{"formula": "the third transition state in the aqueous cleavage of the Sn-O bond of Sn(OH)3-OGa(OH)2(H2O) (a cluster model of an oxide of In, Ga, Zn or Sn, such as IGZO or ITO) by H3PO4", "case": "3 further explicit waters, etchant at 1 mol/L, a path on which the metal first binds the new group; at this point: Sn-O forms", "xc": "B3LYP-D4/C-PCM", "Sn(central)–O(leaving) bond length [Å]": 2.123, "imaginary frequency (absolute value) [cm⁻¹]": 60, "interatomic distance r(Sn-O) for the developing bond [Å]": 2.859, "attack angle relative to the bond to the leaving group [°]": 90}
{"formula": "amorphous mixed oxide of indium, gallium and zinc in the atomic proportions 2:1:2", "case": "Zn atom (bonded to 3 O and 1 H; to 4 O without the defect; 1.94 Å from the defect) at an O vacancy holding one H (charge +1; as H on metal; the missing O was bonded to 1 In, 1 Ga and 1 Zn; nearest metals Ga at 1.8 Å, Zn at 1.9 Å, In at 2.2 Å, In at 3.5 Å and Ga at 3.5 Å)", "xc": "HSE06 on r2SCAN geometries", "remark": "such values missed their lab check; a learned potential made the glass", "electric quadrupole interaction constant C_Q(⁶⁷Zn) [MHz]": 33.3}
{"formula": "a-In-Ga-O (cation ratio In:Ga = 1:1)", "case": "O atom (neighbours In at 2.09 Å (which has 6 O), In at 2.11 Å (6 O), In at 2.24 Å (5 O), In at 2.26 Å (6 O); 3.19 Å from the defect) at an O vacancy (charge +2; the missing O was bonded to 1 In and 2 Ga; nearest metals Ga at 1.9 Å, In at 2.5 Å, Ga at 2.7 Å, In at 3.4 Å and Ga at 3.5 Å)", "xc": "LAK with a full core hole on r2SCAN geometries", "remark": "such values missed their lab check; a learned potential made the glass; includes a lasting rearrangement of the glass", "chemical shift of the O K absorption edge onset vs. the same atom with the defect absent [eV]": 0.12, "shift in the center of gravity of the O K-edge absorption relative to the same atom without the defect [eV]": 0.31}
{"formula": "gas-phase reaction cyclo[C(CH3)CH2CH2CH2CH] → cyclo[C(CH3)CHCH2CHCH] + H2", "xc": "CCSD(T)//PBE0-D3(BJ)", "remark": "the same calculation in ωB97M-V missed its lab check on main-group barriers", "one-step enthalpy of activation, 298 K [kJ mol⁻¹]": 247.8}
{"formula": "a-Ta2O5 with a surface OH coverage of 4.7 per nm²", "case": "reaction O-H* + Ru(EtCp)2 → O-Ru(EtCp)* + EtCpH (Ru(EtCp)2 = bis(ethylcyclopentadienyl)ruthenium) at a full inhibitor layer of ethanol (bound by EtOH + OH* → C2H5O* + H2O; 4.7 per nm²), less one molecule per cell,, 1.27 nm² supercell, gas pressure 10 Pa", "xc": "transition-state theory on optB88-vdW//r2SCAN+rVV10", "remark": "not checked against measurements; from a constrained structure, not a true saddle; one patch of a glass that a learned potential made; the slab has a lower form; with estimated vibrations", "log10 of the net rate per site in s⁻¹ at 150 °C, ignoring competing reactions": -10.1, "log10 of the net rate per site in s⁻¹ at 250 °C, ignoring competing reactions": -8.6, "log10 of the net rate per site in s⁻¹ at 350 °C, ignoring competing reactions": -7.6}
{"formula": "monoclinic hafnium oxide", "case": "zirconium substituting for hafnium complexed with a hydrogen interstitial, net spin moment: 1 μB for charge 0, 0 μB for charge -1, metastable defect configuration for charge -1", "xc": "DD-r2SCAN", "remark": "one charge is never the lowest (negative U)", "generalized coordinate change ΔQ, charge states 0/-1 [amu^½ Å]": 2.28, "largest atom displacement on changing charge state, 0/-1 [Å]": 0.15}
{"formula": "1H-WS2 monolayer, free-standing, with one top-side S point vacancy and one Li atom", "xc": "rev-vdW-DF2 on r2SCAN+rVV10 geometries", "remark": "the same calculation in r2SCAN+rVV10 missed its lab check; the path crosses beside the opening", "transition-state energy relative to the isolated atom, for passage through the sheet [eV]": 3.07, "energy relative to an adatom on the pristine sheet at the transition state for passing through [eV]": 4.36}
{"formula": "N2H4* + O* -> NH2NH* + OH* on Mo (321)", "xc": "harmonic transition-state theory on r2SCAN+rVV10//rev-vdW-DF2", "remark": "the same calculation in rev-vdW-DF2 missed its lab check on barriers; the barrier may be too low, as DFT didn't follow the whole path", "log10 of the forward rate constant in s⁻¹ at 200 °C, per site at unit coverages": 8.1, "log10 of the forward rate constant in s⁻¹ at 300 °C, per site at unit coverages": 8.8, "log10 of the forward rate constant in s⁻¹ at 400 °C, per site at unit coverages": 9.3, "base-10 logarithm of the per-site reverse rate constant in s⁻¹ at 300 °C and unit coverages": 5.3}
{"formula": "the reaction Rh(CH2CHCHCH2)* + O* → Rh(CH2CHCCH2)* + OH* on Rh(211)", "xc": "RPBE//rev-vdW-DF2", "activation barrier from reactants adsorbed at infinite separation [eV]": 2.02}
{"formula": "H⁻ + SiFBr⁺ ion-pair channel of gas-phase SiHFBr under electron impact", "xc": "r2SCAN-D4//ωB97X-D3(BJ)", "remark": "not checked against measurements", "reaction threshold energy from thermochemistry at 0 K [eV]": 11.03}
{"formula": "β-gallium oxide", "sg": "No. 12", "case": "iron substituting for gallium complexed with a hydrogen interstitial, charge +1, spin 5/2, on the Ga site with 6 O at a mean 2.00 Å, about Cs symmetry, nucleus: O with 3 Ga at 1.86 to 2.08 Å and 1 Fe at 2.13 Å, 2.13 Å from the atom with the most spin, mean of 2 alike", "xc": "HSE06 hybrid DFT", "integrated p spin density inside the atomic PAW sphere [electrons]": 0.055}
{"formula": "O-site F in amorphous In-Zn mixed oxide ([In]:[Zn] = 1:2)", "case": "at an O site with original bond lengths of 1.92, 1.99 and 2.08 Å (Zn–O) and 2.10 Å (In–O)", "xc": "DD-PBE0", "remark": "a learned potential made the glass; not checked against measurements; one site in one model; a lower form of another sort isn't counted", "reaction energy for filling the oxygen vacancy with ½F2 (charge state 0 → +1, Fermi level at the CBM, negative if favorable) [eV]": -3.35, "reaction energy for filling the oxygen vacancy with ½F2 (charge state +2 → +1, Fermi level at the CBM, negative if favorable) [eV]": -3.63}